Calculations on one platinum and one strontium atom with their lattice sites swapped in SrPt₂ [Fd3̄m] (charge: 0) with DFT (r2SCAN) yield an energy to exchange two nearby atoms of 4.29 eV.
Calculations on Au₂HfAl(110) surface [Fm3̄m] (terminated by Au₂HfAl over Au₂HfAl) with DFT (r2SCAN) yield a tensile surface stress averaged over directions of 3.7 N/m.
With DFT (r2SCAN), we obtain for a random alloy of C0.933Sn0.067 [Fd-3m] (remark: Its mixing energy is beyond any such alloy's, so the calculation probably failed) a mean nearest neighbour distances (C–C) of 1.61 Å, a mean nearest neighbour distances (C–Sn) of 1.96 Å and a mean nearest neighbour distances (Sn–Sn) of 2.35 Å.
Calculations on Cu vacancy in CuGaSeS [I212121] with hybrid DFT (HSE06) yield a transition level above valence band (0/-1) of 0.06 eV and a transition level below conduction band (0/-1) of 1.68 eV.
Calculations on ilmenite cadmium metastannate(0001) surface (terminated by Cd over 3 O, from the bulk band edges) with DFT (r2SCAN) yield an ionization energy of 6.41 eV.
With DFT (r2SCAN), we obtain for Mo₄CrSi₃(110) surface [I4/mcm] (terminated by 2 Si over 2 Mo and, on the other side, terminated by 2 Mo over Si) a mean surface energy of 2.50 J/m² and a mean tensile surface stress averaged over directions of 3.3 N/m.
With DFT (r2SCAN), we obtain for dicopper tin trisulfide(110) surface [Cc] (terminated by Cu over S, Cu and S) a work function of 4.03 eV.
Calculations on the N–Al complex (NO–AlZr) in monoclinic zirconium oxide with hybrid DFT (HSE06) (remark: Al_Zr–N_O(+4) has rearranged away from the named sites) yield a net spin moment (charge +4) of 0 μB.
With DFT (r2SCAN), we obtain for Rh₂CrSn(112) surface [I4/mmm] (terminated by Rh₂CrSn over Rh₂CrSn) a work function of 4.49 eV.
Calculations on the Li–Al complex (Liᵢ–Al_Ga) in beta-gallia with hybrid DFT (HSE06) yield a binding energy (positive if they attract) (Fermi level at the host's own trapped hole's level) of 0.00 eV, a binding energy (positive if they attract) (Fermi level at mid-gap) of 0.00 eV, a binding energy (positive if they attract) (Fermi level at the conduction band's bottom) of 0.00 eV and a binding energy (positive if they attract) (between neutral defects) of 0.00 eV.
With hybrid DFT (HSE06), we obtain for aragonite-type barium carbonate(100) surface (terminated by CO₃ over 2 Ba, from the bulk band edges) an electron affinity of 0.56 eV.
Calculations on gadolinium disilicate(101̄) surface [P2₁/c] (terminated by O over O, O and O) with DFT (r2SCAN) yield a surface energy of 0.74 J/m2.